First-principles data

Within r2SCAN+rVV10, a single Cu adatom on the Mo(110) surface alloy with 25 at.% Pt in the outermost layer (remark: the added element's arrangement is assumed) is found to have a distance to the nearest Pt atom (at its lowest site) of 2.48 Å, a height above the clean surface's outermost atom (at its lowest site) of 1.74 Å, a Bader charge (at its lowest site) of -0.13 e and a magnitude of its Hirshfeld spin moment (at its lowest site) of 0.00 μB. a Pd monomer on Pt(110) was studied in PBEsol, where its distance to the nearest Pt atom (at the easiest hop's saddle) equals 2.50 Å, its height above the clean surface's outermost atom (at the easiest hop's saddle) equals 1.41 Å, its Bader charge (at the easiest hop's saddle) equals 0.12 e and its magnitude of its Hirshfeld spin moment (at the easiest hop's saddle) equals 0.00 μB. a single Cu atom adsorbed on a pseudomorphic Pt bilayer on Ru(0001) was studied in r2SCAN+rVV10 (remark: the added element's arrangement is assumed), where its distance to the nearest Pt atom (at the easiest hop's saddle) equals 2.41 Å, its height above the clean surface's outermost atom (at the easiest hop's saddle) equals 1.92 Å, its Bader charge (at the easiest hop's saddle) equals 0.42 e and its magnitude of its Hirshfeld spin moment (at the easiest hop's saddle) equals 0.00 μB. Within r2SCAN+rVV10, an isolated Ru adatom on a pseudomorphic Pt monolayer on Ir(111) (remark: the added element's arrangement is assumed) is found to have a distance to the nearest Pt atom (at the easiest hop's saddle) of 2.48 Å, a height above the clean surface's outermost atom (at the easiest hop's saddle) of 1.99 Å, a Bader charge (at the easiest hop's saddle) of 0.50 e and a magnitude of its Hirshfeld spin moment (at the easiest hop's saddle) of 2.92 μB. Within r2SCAN+rVV10, an isolated Mo adatom on a pseudomorphic Pt monolayer on W(110) (remark: functionals disagree on its spin; the added element's arrangement is assumed) is found to have a distance to the nearest Pt atom (at its lowest site) of 2.47 Å, a height above the clean surface's outermost atom (at its lowest site) of 1.69 Å, a Bader charge (at its lowest site) of 0.80 e and a magnitude of its Hirshfeld spin moment (at its lowest site) of 2.05 μB.